Crystal	Case	Theory	Remark	Segregation energy from interstitial solution in bulk tantalum to the energetically most favourable site (negative if bound) [eV]
oxygen at the [1-10] tilt Σ3 (111) symmetric coincidence-site-lattice grain boundary in BCC Ta	solute concentration at the boundary of 1 atom/0.76 nm²	DFT (r2SCAN)	this method missed its lab check	-0.60